Computed values

Task: estimate the r2SCAN result for Fe2RhPt in P4/mmm, #123.
Answer: n(Fe 3d) per atom summed over filled states 6.4, centroid of the occupied Fe 3d PDOS (E_F = 0) -3.80 eV, n(Rh 4d) per atom summed over filled states 8.4, centroid of the occupied Rh 4d PDOS (E_F = 0) -2.90 eV, n(Pt 5d) per atom summed over filled states 9.0 and centroid of the occupied Pt 5d PDOS (E_F = 0) -4.13 eV

Task: estimate the r2SCAN+rVV10 result for Tl2SnGeBr6 in P2_1/c, #14.
Answer: n(Ge 4s) per atom summed over filled states 1.9, barycentre of the filled part of the Ge 4s band referenced to the valence band edge E_v -7.27 eV, n(Ge 4p) per atom summed over filled states 1.7, n(Br 4p) per atom summed over filled states 5.3 and barycentre of the filled part of the Br 4p band referenced to the valence band edge E_v -3.20 eV